Simulation summary

bare (100) face of MgO, surface Mg atom (bonded to 5 O, and to O of the adsorbate; 0.1 Å above the adsorbate-free surface's top heavy atom; one of 2 alike) beside adsorbed atomic O, surface coverage 0.71 nm⁻² by PBEsol ΔSCF on r²SCAN+rVV10 geometries → Mg 2p3/2 binding energy shift relative to the substrate peak 0.81 eV